{"compound": "Sc₃Ru₂Ni", "space_group": "P4/mmm", "system": "zinc replacing nickel (Zn_Ni), 1 in 4", "method": "HSE06", "remark": "doubtful: it includes the strain energy of another functional's geometry", "substitution energy [eV]": 0.39}
{"compound": "TaNb₂Ge₂", "space_group": "P4/mbm", "method": "HSE06", "remark": "doubtful: it includes the strain energy of another functional's geometry", "formation energy [eV per atom]": -0.53}
{"compound": "KOsF₆ (potassium hexafluoroosmate(V))", "space_group": "R3̄", "method": "PBEsol", "magnetic moment [μB per atom]": 0.38}
{"compound": "Sc₆Bi₂SbSe₃", "space_group": "C2/m", "method": "optPBE-vdW", "volume [Å³ per atom]": 23.7}
{"compound": "DyAl3C3", "space_group": "P63/mmc", "system": "neutral C vacancy (5-fold site), 42-atom cell", "method": "r²SCAN", "density of states within about 0.4 eV of the Fermi level [states/eV per atom]": 0.257, "spin polarisation near the Fermi level [%]": -63.45, "net spin moment of the cell [μB]": 29.57, "largest spin moment on one atom [μB]": 4.783}
{"compound": "Ti4RuAlN2", "space_group": "P-6m2", "system": "Ir substituting for Ru, 1 in 4", "method": "PBEsol+DMFT", "largest lasting moment of a d shell in the paramagnet [μB]": 0.090, "largest instantaneous moment of a d shell [μB]": 1.548}
{"compound": "Fe2Zr3Si4", "system": "(010) film, about 8 Å thick (on the ordered crystal's own axes), with Cu for the outermost Fe", "method": "HISS", "calculated band gap [eV]": 0.00}
{"compound": "Ga6PAs4Sb", "space_group": "Pmm2", "system": "neutral Ga vacancy (site 4 of 6), 24-atom cell, from the pure elements", "method": "PBEsol", "remark": "doubtful", "formation energy [eV]": 2.93}
{"compound": "CaMg₂InO", "space_group": "P4/mmm", "method": "LDA", "remark": "doubtful: the cell and its end members may not have kept one structure", "energy of mixing from Ca3InO and Mg3InO in the Pm-3m structure [meV/atom]": 1.882}
{"compound": "(010)-oriented BiMnSe₃ surface", "space_group": "P2₁/m", "system": "12.7 Å film", "method": "PBEsol", "density of states within about 0.2 eV of the Fermi level [states/eV per atom]": 0.442, "spin polarisation near the Fermi level [%]": -9.24, "largest spin moment on one atom [μB]": 2.996}
{"compound": "Pt₆Pd₅Ga", "space_group": "Immm", "method": "PET-OMat-S (machine-learned potential)", "shear modulus (Hill average) [GPa]": 41.03, "Young's modulus (Hill average) [GPa]": 115.2, "Poisson's ratio (Hill average)": 0.404, "longitudinal speed of sound in a polycrystal [km/s]": 3.990, "transverse speed of sound in a polycrystal [km/s]": 1.602, "elastic Debye temperature [K]": 217.4}
{"compound": "FrSeO2F", "space_group": "P21/m", "system": "(010) surface, 13.2 Å film", "method": "PBEsol", "electron affinity [eV]": 3.26}
{"compound": "(101̄0)-oriented V₂Fe₃Si surface", "space_group": "P6₃/mmc", "system": "4.0 Å film", "method": "r²SCAN", "remark": "doubtful", "work function [eV]": 4.21}
{"compound": "BaScO3", "space_group": "Pm-3m", "system": "Bi substituting for Sc, 1 in 8", "method": "PBEsol", "substitution energy [eV]": 3.65}
{"compound": "zinc gallium oxide spinel", "system": "arsenic replacing gallium (As_Ga), 1 in 8", "method": "HSE06", "lattice constant a [Å]": 8.403, "mean distance from the doped site to its 6 nearest neighbours [Å]": 2.118, "change in volume per atom [%]": 2.428}
{"compound": "CsCdVCl6", "space_group": "P312", "system": "neutral Xe interstitial, 27-atom cell", "method": "B3PW91", "calculated gap between filled and empty levels [eV]": 3.071, "net spin moment of the cell [μB]": 6, "largest spin moment on one atom [μB]": 1.881}
{"compound": "CrGaSe3", "space_group": "P21/m", "system": "sheet, 2 layers", "method": "r²SCAN", "magnetic moment [μB per atom]": 0.60}
{"compound": "Si₂CGe", "space_group": "Pm", "method": "r²SCAN", "lattice constant a [Å]": 5.724, "lattice constant b [Å]": 3.442, "lattice constant c [Å]": 12.24}
{"compound": "(100)-oriented Ta₂Al₃ surface", "space_group": "Fdd2", "system": "6.8 Å film", "method": "r²SCAN+SOC", "remark": "doubtful: it includes the strain energy of another functional's geometry", "surface energy [J/m²]": 1.77}
{"compound": "In₃Sn", "space_group": "P4/mmm", "system": "neutral tin vacancy (V_Sn), 32-atom cell, In-rich", "method": "r²SCAN+D3(BJ)", "remark": "doubtful", "formation energy [eV]": 0.29}
{"compound": "(110)-oriented orthorhombic tungsten monophosphide surface", "system": "8.4 Å film", "observed": "bulk WP (B31, Pnma): band gap = 0 eV (a metal, no gap)", "method": "r²SCAN", "calculated band gap [eV]": 0.00}
{"compound": "LaAuInGa₂", "space_group": "Imm2", "method": "PET-OMat-S (machine-learned potential)", "lowest optical phonon at the zone centre (negative if imaginary) [cm⁻¹]": 38.82}
{"compound": "Sn5Ge5Si2", "space_group": "Cm", "method": "PBEsol", "remark": "doubtful: it relaxed to a cell whose proportions differ from the given one's by over 8%", "density of states within about 0.4 eV of the Fermi level [states/eV per atom]": 0.107}
{"compound": "(100)-oriented VPt₃ surface", "space_group": "P2₁/m", "system": "9.4 Å film", "method": "r²SCAN", "surface energy [J/m²]": 1.97}
{"compound": "TaMoB", "system": "thin film exposing the (001) face, about 8 Å thick (on the ordered crystal's own axes), with W for the outermost Mo", "method": "HSE06", "calculated band gap [eV]": 0.00}
{"compound": "MgV₂O₄", "space_group": "R3m", "system": "neutral magnesium vacancy (Vac_Mg) (6-fold site), 28-atom cell", "method": "PBEsol", "density of states within about 0.4 eV of the Fermi level [states/eV per atom]": 0.583, "spin polarisation near the Fermi level [%]": 79.66, "net spin moment of the cell [μB]": 14, "largest spin moment on one atom [μB]": 1.513}
{"compound": "CaMg₄Rh", "space_group": "Pmma", "system": "neutral magnesium on the rhodium site (Mg_Rh), 24-atom cell", "method": "PBEsol", "density of states within about 0.4 eV of the Fermi level [states/eV per atom]": 0.557}
{"compound": "Heusler FeCo₂In", "method": "r²SCAN", "magnetic moment [μB per atom]": 1.38}
{"compound": "Sc₂RuIr", "system": "thin film exposing the (110) face, about 9 Å thick", "method": "r²SCAN", "work function [eV]": 4.16}
{"compound": "Mo₃S₂Se₄", "space_group": "Cm", "system": "freestanding sheet, 1 layer", "method": "r²SCAN+D3(BJ)", "cleavage energy [J/m²]": 0.46}
{"compound": "La6AgIn5", "system": "(010) film, about 8 Å thick ({110} on the underlying cubic axes), with Al for the outermost In", "method": "WC", "density of states within about 0.2 eV of the Fermi level [states/eV per atom]": 1.236}
{"compound": "(110)-oriented TaPt surface", "space_group": "Pmma", "system": "9.5 Å film", "method": "AM05", "density of states within about 0.2 eV of the Fermi level [states/eV per atom]": 0.957}